Crystal	Space group	System	Functional	Remark	Result
(Ca, Hf)-codoped w-AlN with Ca on 16.7% and Hf on 16.7% of cation sites	-	film orientation (0001), +2% biaxial strain, single quasi-random Al32Ca8Hf8N48 supercell, mono-domain	r²SCAN+rVV10	-	clamped-ion piezoelectric coefficient e33 -0.39 C/m2; ionic contribution to the piezoelectric coefficient e33 2.63 C/m2; C33 at fixed internal atomic coordinates 352 GPa
Ir single atom on free-standing 1L 1H-MoS2 with an opposite-face S divacancy at minimum separation, at 4% biaxial tensile strain	-	-	r²SCAN+rVV10	this method missed its lab check	binding energy at the most stable site, relative to the free atom (positive = bound) 7.06 eV; energy of the transition state for crossing the sheet, with the free atom as zero -6.59 eV; energy of the Ir atom at its global minimum site, bulk Ir as reference 0.53 eV; energy of the penetration transition state referenced to bulk Ir 1.00 eV; energy change from an adatom on the pristine sheet to the most stable site -3.60 eV; transition-state energy for passing through the sheet, relative to an adatom on the pristine sheet -3.13 eV
Ge(100)-(2×1) with two H per dimer, one on each dimer atom	-	reaction Ge2H6 → GeH2(GeH3)* + H*, surface cell area 1.28 nm²	r²SCAN+rVV10	not checked against measurements	adsorbed-product state energy with respect to the isolated reactants -0.44 eV
one Ru atom on suspended single-layer 1H-WS2 containing one W vacancy	-	-	rev-vdW-DF2 on r²SCAN+rVV10 geometries	not checked against measurements; a trap on the path costs more to leave; leaving the opening costs more	out-of-plane migration barrier through the layer from the landing site 0.13 eV
surface reaction CHNH_ads → HCN_ads + H_ads on CoSi2(110), Co/Si termination	-	-	harmonic transition-state theory on rev-vdW-DF2	this method missed its lab check on barriers	log₁₀ of the forward rate constant k_f (s⁻¹) at 200 °C 1.3; log₁₀ of the forward rate constant k_f (s⁻¹) at 300 °C 3.4; log₁₀ of the forward rate constant k_f (s⁻¹) at 400 °C 4.9; base-10 logarithm of the per-site reverse rate constant in s⁻¹ at 300 °C and unit coverages 7.2
amorphous In-Ga-Zn oxide (In:Ga:Zn = 1:3:2)	-	In atom (bonded to 5 O; to 6 O without the defect; 2.04 Å from the defect) at an O vacancy (charge 0; the missing O was bonded to 2 In and 1 Ga; nearest metals In at 1.6 Å, Ga at 1.9 Å, In at 2.0 Å, Ga at 3.2 Å and Ga at 3.2 Å)	HSE06 on r²SCAN geometries	such values missed their lab check, which had only other elements; a learned potential made the glass; the sign means little, as η is near 1	¹¹⁵In quadrupole coupling C_Q (eQV_zz/h) 147 MHz
RhAl	Pm-3m	Cu on Rh's site	RPBE + defect scattering theory	not checked against measurements	dρ_0/dc (c → 0) 7.27 μΩ cm per at.%
a free-standing (110) film of 16 cation layers cut from polar orthorhombic (Pca21) ZrO2	-	polar axis c, bare	r²SCAN+rVV10	not checked against measurements	cation interlayer distance d_1,2, counted from the surface and averaged over the two sides of the slab 1.329 angstrom; cation interlayer distance d_2,3, counted from the surface and averaged over the two sides of the slab 2.207 angstrom; cation interlayer distance d_3,4, counted from the surface and averaged over the two sides of the slab 1.526 angstrom; cation interlayer distance d_4,5, counted from the surface and averaged over the two sides of the slab 2.086 angstrom; cation interlayer distance d_5,6, counted from the surface and averaged over the two sides of the slab 1.583 angstrom; cation interlayer distance d_6,7, counted from the surface and averaged over the two sides of the slab 2.058 angstrom
amorphous HfO2 with 6.7 OH/nm²	-	reaction C6H15OSi* + H* → C6H16OSi at a full inhibitor layer of butyl(dimethylamino)dimethylsilane (bound by SiMe2(nBu)(NMe2) + H* → SiC6H15* + C2H7N; 2.5 per nm²), surface cell area 1.19 nm²	HSE06-D3(BJ)//r²SCAN+rVV10	r2SCAN+rVV10 missed its lab check on layers' densities and losses; one patch of a glass that a learned potential made	ΔE_rxn to the adsorbed products 0.29 eV
F transfer from adsorbed SiH2F2 to the Si/Ti-terminated C54-TiSi2(131) surface (unit cell with a < b < c) to give SiH2F* and F*	-	-	harmonic transition-state theory on optB88-vdW//rev-vdW-DF2	the same calculation in rev-vdW-DF2 missed its lab check on barriers	log₁₀ of the forward rate constant k_f (s⁻¹) at 200 °C 11.8; log₁₀ of the forward rate constant k_f (s⁻¹) at 300 °C 12.0; log₁₀ of the forward rate constant k_f (s⁻¹) at 400 °C 12.1; base-10 logarithm of the per-site reverse rate constant in s⁻¹ at 300 °C and unit coverages 3.3; reactive sticking coefficient at 300 °C (log10) 0.0
the gas-phase reaction CoCl2(tmeda) + H2 → CoHCl(tmeda) + HCl	-	tmeda: tetramethylethylenediamine	ωB97M-V//PBE0-D3(BJ)	not checked against measurements	molar enthalpy of reaction, Δ_rH_m, at 298 K 166.8 kJ/mol; Gibbs free energy of reaction at 298 K and 1 bar 156 kJ/mol; Gibbs free energy of reaction at 500 K and 1 bar 148 kJ/mol; Gibbs free energy of reaction at 700 K and 1 bar 141 kJ/mol
a-InGaZnO (In:Ga:Zn = 2:1:2)	-	O atom (neighbours Ga at 1.85 Å (which has 4 O), Zn at 1.91 Å (4 O), Zn at 2.05 Å (5 O), Zn at 2.08 Å (5 O)), defect-free, melt-quenched sample 3, broadened by 1 eV, energy scale aligned to the experimental peak of ZnO	r²SCAN with half a core hole	not checked against measurements; a learned potential made the glass	X-ray absorption cross-section σ at O K-edge peak 1 of 2 1.46 Mb; cross section at the 2nd of 2 maxima in the O K-edge NEXAFS 0.67 Mb
amorphous SiO2 with 4.1 OH groups/nm²	-	O atom (in C8H20HfO4; bonded to C and Hf, and to Si of the surface) of reacted Hf(OEt)4 (split into C6H15HfO3 (on O) and C2H5O (on Si)), at a coverage of 0.34/nm²	r²SCAN ΔSCF on r²SCAN+rVV10 geometries	not checked against measurements; one small patch, and a learned potential made the glass; the surface is metastable, as it has a lower form; other products may be lower	core-level O 1s binding-energy shift (relative to O bonded to C and Hf in gaseous Hf(OEt)4) 1.76 eV; initial-state part of the O 1s shift (relative to O bonded to C and Hf in gaseous Hf(OEt)4) 2.03 eV; final-state (screening) part of the O 1s shift (relative to O bonded to C and Hf in gaseous Hf(OEt)4) -0.27 eV
hafnium zirconate (HfZrO4)	Pc	pair made of a tungsten-for-hafnium substitution and the hafnium vacancy (W_{Hf}–V_{Hf}), ordered phase of the alloy, minimum-energy defect configuration at each q	r2SCAN meta-GGA	not checked against measurements	lowest principal value of the force dipole tensor at defect charge q = -2, Fermi level at the top of the valence band (positive when it dilates the crystal) 0.4 eV; middle principal elastic dipole moment at charge -2, Fermi level at VBM (sign convention: positive expands the crystal) 6.7 eV; largest principal value of the elastic dipole tensor in charge state -2 with the Fermi level at the VBM (positive for lattice expansion) 8.0 eV
Sr-Au-Zn compound Sr2Au6Zn3	R-3c	cell and coordinates from the r²SCAN meta-GGA	HSE06 hybrid DFT	-	(ρ₀λ)_a, constant mean free path 17.9 ×10⁻¹⁶ Ω m²; ρ₀λ product along c (constant mean free path approximation) 16.3 ×10⁻¹⁶ Ω m²; constant-mean-free-path ρλ (harmonic mean over the three principal axes) 17.3 ×10⁻¹⁶ Ω m²
zinc monoxide (ZnO)	-	oxygen vacancy (V_{O}), spin magnetic moments of 1 and 0 μB in charge states +1 and 0, respectively	r2SCAN meta-GGA	one charge is never the lowest (negative U); this method missed its lab check	E(+1/0) - E_VBM 0.41 eV; E_CBM - E(+1/0) 0.85 eV
otherwise H-covered Si(001)-2×1	-	reaction SiH3* → SiH* + H2(g) (elimination from an adsorbed fragment; the group's H leaves with one of its own H atoms) at the two atoms of one dimer (Si-SiH3 and Si-H), 2.36 nm² cell	transition-state theory on ωB97M-V//r²SCAN+rVV10 with a CCSD(T) cluster correction	not checked against measurements	base-10 logarithm of the barrier-crossing rate constant in s⁻¹ at 400 °C -3.0; base-10 logarithm of the barrier-crossing rate constant in s⁻¹ at 600 °C 0.7; base-10 logarithm of the barrier-crossing rate constant in s⁻¹ at 800 °C 3.1; base-10 logarithm of the barrier-crossing rate constant in s⁻¹ at 1000 °C 4.7
gas-phase ligand-exchange reaction TiI4 + Zn(C2H5)2 → Ti(C2H5)I3 + Zn(C2H5)I	-	-	CCSD(T)//ωB97X-D3(BJ)	not checked against measurements	H(products) − H(reactants) at 298 K -25.9 kJ/mol
clean a-InGaZnO4 slab	-	Si atom (bonded to 3 Cl, and to O of the surface) of intact adsorbed SiHCl3, at a coverage of 0.86/nm²	r²SCAN+rVV10	one small patch, and a learned potential made the glass; partly dissociated, with a bond stretched by over 18%; at best metastable, as a reacted form is lower	min. Si-Cl bond distance 2.02 angstrom; largest bond length d(Si–Cl) 2.21 angstrom; d(Si–O_surf) 1.65 angstrom; vertical position with respect to the top non-H surface atom prior to adsorption -0.1 angstrom
copper (Cu)	Fm-3m	pair of substitutional tungsten (replacing copper) and interstitial nitrogen atoms, 108-site supercell, pair separation 3.15 Å, 3 common host neighbors, N coordinated by 6 Cu	RPBE on rescaled r²SCAN geometries	not checked against measurements	E_bind (> 0 attractive, < 0 repulsive) -0.159 eV
an O vacancy with added 2 H near the interface of amorphous SiO2 on amorphous InGaZnO4	-	5.6 Å into the amorphous SiO2 from interface 1	TASK	one site in one model; one charge is only metastable; the passivant doesn't stay bonded at the defect; includes a wider rearrangement of the stack; an unsure charge correction; the same calculation in HSE06 missed its lab check	Fermi level above the amorphous InGaZnO4 VBM at which charge states +4 and +3 have equal formation energy 3.33 eV
one tungsten atom on a suspended hexagonal BN single layer with one nitrogen monovacancy	-	-	rev-vdW-DF2 on r²SCAN+rVV10 geometries	the same calculation in r2SCAN+rVV10 missed its lab check	binding energy at the most stable site, relative to the free atom (positive = bound) 4.96 eV; energy of the transition state for crossing the sheet, with the free atom as zero -2.39 eV; energy change from an adatom on the pristine sheet to the most stable site -4.62 eV; transition-state energy for passing through the sheet, relative to an adatom on the pristine sheet -2.05 eV
clean (110) surface of molybdenum	-	reaction Ru(tmm)(CO)3 → Ru(tmm)(CO)2* + CO* (Ru(tmm)(CO)3 = tricarbonyl(trimethylenemethane)ruthenium) at a full inhibitor layer of bis(dimethylamino)dimethylsilane (bound by SiMe2(NMe2)2 → SiC6H17N2* + ½ H2; 2.0 per nm²), 1.54 nm² supercell, gas pressure 10 Pa	transition-state theory on rev-vdW-DF2//r²SCAN+rVV10	not checked against measurements; from a constrained structure, not a true saddle; the inhibitors move aside, over an unknown barrier; the rate leaves out the wait in a deeper state, so may be far too fast; the top may be a constrained point on the way into the layer; with estimated vibrations	decadic logarithm of the rate coefficient in s⁻¹ for reaction out of the adsorbed state at 250 °C 10.6
gaseous RhI(CO)3	-	name: tricarbonyliodorhodium	PBE0-D3(BJ)//ωB97X-D3(BJ)	not checked against measurements	VIE 8.62 eV; adiabatic ionisation energy 8.60 eV; EA_adiab 1.80 eV
initially clean Au(100) after adsorption of 17.8 Br atoms per nm²	-	removal of one surface atom as AuBr3(g), 1.34 nm² supercell	r²SCAN+rVV10	not checked against measurements; a rebuilt layer, which a real surface needn't reach; an upper bound	lowest removal energy found among the sites, with any ligands supplied by the surface 1.90 eV
the aqueous equilibrium [SnCl5(H2O)]⁻ + Cl⁻ ⇌ [SnCl6]²⁻ + H2O	-	-	r²SCAN-D4/SMD//B3LYP-D4 with 12 explicit outer waters	the same calculation in ωB97M-V/SMD missed its lab check; the method's mean absolute error on like measurements is 1.9 log units	log₁₀ K_bind (25 °C) -4.4
a-InGaZnO (In:Ga:Zn = 2:2:1)	-	12 non-hydroxyl O atoms (those within 4 Å of the defect) at interstitial H (charge -1; as a hydroxyl; nearest metals In at 2.6 Å, In at 2.6 Å, In at 2.7 Å, Ga at 2.8 Å and In at 2.8 Å)	r2SCAN meta-GGA	not checked against measurements; a learned potential made the glass; it may ionize in a larger cell; metals trap two of the electrons, and in HSE06 such forms are almost never as stable as charge +1; without the cell's charged background, about 0.2 eV higher per unit of positive charge	average initial-state O 1s BE shift vs. the same atoms in the defect-free cell -0.03 eV
pseudomorphic zinc on tungsten (110)	-	-	RPBE	the same calculation in r2SCAN+rVV10 missed its lab check on wetting	film growth energy per atom for ML 1 with unstrained bulk metal as the reference (negative sign = wetting) -0.74 eV; per-atom energy of added monolayer 2 with the unstrained bulk metal as zero -0.03 eV; per-atom energy of added monolayer 3 with the unstrained bulk metal as zero 0.04 eV; γ(1 ML/substrate) − γ(bare substrate), with μ_metal = E_bulk -1.63 J/m^2; first-layer binding energy per atom with respect to isolated gas-phase atoms (positive if bound) 1.48 eV; first-monolayer subsurface energy relative to the surface overlayer, per atom (negative if burial is favoured) 1.60 eV
a-InGaZnO (In:Ga:Zn = 1:1:2)	-	In atom (neighbours O at 2.12, 2.15, 2.17, 2.22, 2.39 and 2.54 Å; nearest metal Zn at 2.87 Å; 4.62 Å from the defect) at an O vacancy (charge +1; the missing O was bonded to 1 In and 2 Zn; nearest metals Zn at 2.0 Å, Zn at 2.3 Å, In at 2.3 Å, Ga at 3.3 Å and Ga at 3.5 Å)	HSE06 on r²SCAN geometries	not checked against measurements; a learned potential made the glass; it may ionize in a larger cell; this method's Ga and In couplings were 30 to 70% too small in two measured radicals; the isotropic part lacks core polarization; this form is never the stable one in HSE06	A_iso(¹¹⁵In) 189 MHz; A_min(¹¹⁵In) (hyperfine principal value of smallest magnitude) 187 MHz; ¹¹⁵In A-tensor principal value (middle by absolute value) 188 MHz; strongest principal hyperfine coupling to the indium-115 nucleus 192 MHz
the gas-phase dissociative electron attachment e⁻ + Si(SiH3)Cl2 → SiCl2⁻ + SiH3	-	-	r²SCAN-D4//ωB97X-D3(BJ)	not checked against measurements	thermochemical threshold at 0 K 0.34 eV
clean (110) surface of tungsten	-	reaction HfCpCl3 → Hf(C5H5)Cl2* + Cl* (HfCpCl3 = trichloro(cyclopentadienyl)hafnium) at a full inhibitor layer of aniline (bound by aniline → C6H6N* + ½ H2; 2.0 per nm²), surface cell area 1.48 nm²	r²SCAN+rVV10	not checked against measurements; from a constrained structure, not a true saddle	transition-state level, with the zero of energy at the separated reactants -1.18 eV
TiN (100), bare	-	reaction Hhfac → hfac* + H* (by O-H scission, with the H going to the surface's N; Hhfac = hexafluoroacetylacetone (enol)), surface cell area 1.16 nm²	r²SCAN+rVV10	-	Bader charge of the reacting Ti atom at the transition state 1.92 e; Bader charge of the reacting N atom at the transition state -1.74 e; Bader charge of the reacting O atom at the transition state -1.17 e; Bader charge of the reacting H atom at the transition state 0.54 e